TASK on r2SCAN geometries predicts that GaN (P63mc) with Sc on 1.39% of the Ga sites (6.1×10²⁰ cm⁻³) (periodic array of neutral dopants, at the undoped r2SCAN lattice, no spin-orbit coupling) (remark: not checked against measurements) has an average energy above the valence band maximum of the Sc d level in the conduction band of 5.41 eV, a conduction-band Sc d-level bottom (VBM set to zero) of 5.18 eV, an energy above the valence band edge of the top of the Sc d level in the conduction band of 6.01 eV, a filling fraction of the Sc d band within the conduction band of 0.0 % and a proportion of the scandium d level in the conduction band residing on scandium of 51 %.